r²SCAN+D3(BJ)-ATM predicts that PTaO$_4$ in Cmcm has a lowest optical-branch frequency at the BZ center (negative for an imaginary mode) of -206.2 cm-1. PBE gives YTe in P$\bar{6}$m2 (biaxially strained by +1.5% in the (0001) plane) a lowest optical-branch frequency at the BZ center (negative for an imaginary mode) of 149.7 cm-1. PET-OMAD-S+D3(BJ) (machine-learned potential) gives InGa$_2$Sb$_3$ in P3m1 a lowest optical-branch frequency at the BZ center (negative for an imaginary mode) of 29.87 cm-1. PBE predicts that B2 RuAl in Pm-3m (+2.4% uniaxial strain along [110]) has a lowest optical-branch frequency at the BZ center (negative for an imaginary mode) of 283.0 cm-1. r2SCAN predicts that rock-salt PbSe (biaxially strained by -1% in the (001) plane) has a lowest optical-branch frequency at the BZ center (negative for an imaginary mode) of 25.50 cm-1. PET-OMAD-S+D3(BJ) (machine-learned potential) gives HgMg$_2$SeTe$_2$ in P3m1 (biaxially strained by +2.4% in the (0001) plane) a lowest optical-branch frequency at the BZ center (negative for an imaginary mode) of 21.43 cm-1. PET-OMat-S (machine-learned potential) gives hexagonal La$_2$O$_2$S (biaxially strained by +2.4% in the (11$\bar{2}$0) plane) a lowest optical-branch frequency at the BZ center (negative for an imaginary mode) of 90.98 cm-1. PET-MAD-S 1.6 (machine-learned potential) gives B11 TiAg (+0.75% axial strain in the [100] direction) a lowest optical-branch frequency at the BZ center (negative for an imaginary mode) of 101.1 cm-1. PBEsol predicts that wurtzite AlN (-0.8% axial strain in the [11$\bar{2}$0] direction) has a lowest optical-branch frequency at the BZ center (negative for an imaginary mode) of 232.9 cm-1 and a one-third of the trace of the high-frequency dielectric tensor of 4.558. When unstrained AlN (P63mc) is measured, the electronic permittivity is 4.6. PBE predicts that CsKPdBr$_4$ in Pmmm has a lowest optical-branch frequency at the BZ center (negative for an imaginary mode) of 42.34 cm-1 and a one-third of the trace of the high-frequency dielectric tensor of 2.888. MACE-MPA-0+D3(BJ) (machine-learned potential) gives GaNbO$_4$ in P$\bar{4}$m2 a lowest optical-branch frequency at the BZ center (negative for an imaginary mode) of 63.39 cm-1. SevenNet-l3i5 (machine-learned potential) gives Pb$_2$ScNbO$_6$ in P4/mmm a lowest optical-branch frequency at the BZ center (negative for an imaginary mode) of -223.2 cm-1. SevenNet-l3i5 (machine-learned potential) predicts that B2 TiRu in Pm$\bar{3}$m (+1% axial strain in the [001] direction) has a lowest optical-branch frequency at the BZ center (negative for an imaginary mode) of 148.6 cm-1. PET-OMat-S (machine-learned potential) predicts that Hg2ZnTe3 in C2 has a lowest optical-branch frequency at the BZ center (negative for an imaginary mode) of 23.67 cm-1. PBEsol+D3 predicts that SnSiC$_2$ in R3m has a lowest optical-branch frequency at the BZ center (negative for an imaginary mode) of 170.1 cm-1. PET-OMat-S (machine-learned potential) predicts that ZrNbN$_2$ in P$\bar{6}$m2 has a lowest optical-branch frequency at the BZ center (negative for an imaginary mode) of 160.2 cm-1. PET-OMat-S (machine-learned potential) predicts that Fe2PtPd in I4/mmm has a lowest optical-branch frequency at the BZ center (negative for an imaginary mode) of 105.7 cm-1. r2SCAN gives SnSi$_3$ in P3m1 a lowest optical-branch frequency at the BZ center (negative for an imaginary mode) of 74.57 cm-1. GFN1-xTB (tight binding) predicts that SnGeSi$_6$ in R3m has a lowest optical-branch frequency at the BZ center (negative for an imaginary mode) of 60.64 cm-1. SevenNet-0 (machine-learned potential) predicts that GeZr2O6 in I4/mmm has a lowest optical-branch frequency at the BZ center (negative for an imaginary mode) of -196.0 cm-1. SevenNet-l3i5 (machine-learned potential) gives Ag$_3$Bi$_2$SbO$_6$ in P$\bar{3}$m1 a lowest optical-branch frequency at the BZ center (negative for an imaginary mode) of -195.8 cm-1. MACE-MPA-0 (machine-learned potential) gives PbHgSTe in R3m a lowest optical-branch frequency at the BZ center (negative for an imaginary mode) of 10.17 cm-1. GFN1-xTB (tight binding) gives In8P3As5 in Pm (Pm order with 46% unlike pairs) a lowest optical-branch frequency at the BZ center (negative for an imaginary mode) of 16.81 cm-1. r2SCAN predicts that Mg$_2$SnSiO$_6$ in R3 has a lowest optical-branch frequency at the BZ center (negative for an imaginary mode) of 203.3 cm-1.